At the r2SCAN+rVV10 level, La₃ZnSn₂ [Pnma, No. 62] shows a shear modulus μ of 31 GPa and a Young's modulus E of 77 GPa.
At the r2SCAN level, NaAsTeO6 [P-31c] shows a shear modulus μ of 42 GPa and a Young's modulus E of 106 GPa.
According to r2SCAN, Co₇Ni₂ [P3̄1m, No. 162] has a shear modulus μ of 99 GPa and a Young's modulus E of 258 GPa.
At the r2SCAN+U level, CaMg₁₄FeO₁₆ [Pmmm, No. 47] shows a shear modulus μ of 122 GPa and a Young's modulus E of 291 GPa.
At the r2SCAN level, Co2ZrAl [Fm-3m] shows a shear modulus μ of 99 GPa and a Young's modulus E of 244 GPa.
At the r2SCAN level, La₇Rh₅ [C2/m, No. 12] shows a shear modulus μ of 12 GPa and a Young's modulus E of 32 GPa.
At the r2SCAN level, Sc2PtSn [Fm-3m] shows a shear modulus μ of 21 GPa and a Young's modulus E of 60 GPa.
At the r2SCAN level, BaSr₂Ti₂O₇ [I4/mmm, No. 139] shows a shear modulus μ of 90 GPa and a Young's modulus E of 225 GPa.
According to PBEsol, B2 CoGa has a shear modulus μ of 80 GPa and a Young's modulus E of 213 GPa.
At the r2SCAN level, Sc4NbN5 [I4/m] shows a shear modulus μ of 179 GPa and a Young's modulus E of 430 GPa.
According to r2SCAN+rVV10, Au₂SnF₈ [P1̄, No. 2] has a shear modulus μ of 15 GPa and a Young's modulus E of 39 GPa.
At the r2SCAN level, Hf₅C₄N [R3̄m, No. 166] shows a shear modulus μ of 200 GPa and a Young's modulus E of 474 GPa.
At the r2SCAN level, Pd2B [Pnnm] shows a shear modulus μ of 49 GPa and a Young's modulus E of 136 GPa.
At the r2SCAN level, Sc₃TaN₄ [P2/c, No. 13] shows a shear modulus μ of 182 GPa and a Young's modulus E of 438 GPa.
According to r2SCAN, ZrTa3N4 [Pm-3m] has a shear modulus μ of 141 GPa and a Young's modulus E of 369 GPa.
At the r2SCAN level, Ta₅Ge₃ [I4/mcm, No. 140] shows a shear modulus μ of 119 GPa and a Young's modulus E of 302 GPa.
According to r2SCAN+rVV10, Y₂GeO₂ [I4/mmm, No. 139] has a shear modulus μ of 34 GPa and a Young's modulus E of 88 GPa.
According to r2SCAN, Zr2Si [I4/mcm] has a shear modulus μ of 96 GPa and a Young's modulus E of 232 GPa.
According to r2SCAN+rVV10, MnFeGa2 [I4/mmm] has a shear modulus μ of 58 GPa and a Young's modulus E of 152 GPa.
At the r2SCAN level, TaW4 [R-3m] shows a shear modulus μ of 137 GPa and a Young's modulus E of 356 GPa. In the lab, Ta0.2W0.8 (alloy, Im-3m) shows a Young's modulus of 321 GPa (polycrystal, powder metallurgy, read from smoothed curve).
According to r2SCAN+rVV10, K₂SrMgSb₂ [Pmc2₁, No. 26] has a shear modulus μ of 16 GPa and a Young's modulus E of 40 GPa.
According to r2SCAN, K2LiInAs2 [Cmce] has a shear modulus μ of 18 GPa and a Young's modulus E of 44 GPa.
At the r2SCAN level, thortveitite-type indium pyrosilicate shows a shear modulus μ of 69 GPa and a Young's modulus E of 182 GPa.
At the r2SCAN level, ScPd₅Te [P4/mmm, No. 123] shows a shear modulus μ of 43 GPa and a Young's modulus E of 116 GPa.
At the r2SCAN level, MgTi₃ [P6₃/mmc, No. 194] shows a shear modulus μ of 36 GPa and a Young's modulus E of 94 GPa.
At the r2SCAN level, Zn2SbI [I-42d] shows a shear modulus μ of 15 GPa and a Young's modulus E of 38 GPa.
According to r2SCAN, FeSi₄P₄ [P1, No. 1] has a shear modulus μ of 100 GPa and a Young's modulus E of 235 GPa.
According to r2SCAN, Bi₂MgO₄ [C2/m, No. 12] has a shear modulus μ of 35 GPa and a Young's modulus E of 87 GPa.
According to r2SCAN, sinhalite (MgAlO(BO₃)) has a shear modulus μ of 92 GPa and a Young's modulus E of 235 GPa.
At the r2SCAN+U level, Sr2CuTeO6 [I4/m] shows a shear modulus μ of 55 GPa and a Young's modulus E of 146 GPa.
At the r2SCAN level, AgGa₃As₂Se₂ [C2, No. 5] shows a shear modulus μ of 29 GPa and a Young's modulus E of 76 GPa.
At the r2SCAN+rVV10 level, BaZnAsF [P4/nmm, No. 129] shows a shear modulus μ of 33 GPa and a Young's modulus E of 83 GPa.